evGW0@PBEsol run on C2Cl4N3P in #63, at a pressure of 8 GPa finished: computed min. direct gap = 5.390 eV
HSE06+D3(BJ) run on Hf2Sn3S4Se6 in #156, (0001) biaxial strain, ε∥ = +1.5%, ε⊥ = 0 finished: computed min. direct gap = 1.829 eV
hybrid DFT (HSE06) run on zirconium titanium selenide Zr2TiSe6 in #162 finished: computed min. direct gap = 1.358 eV
DD-r2SCANH run on cesium silver rhodium fluoride Cs2AgRhF6 in #225 finished: computed min. direct gap = 5.797 eV, median energy of optical excitations = 15.74 eV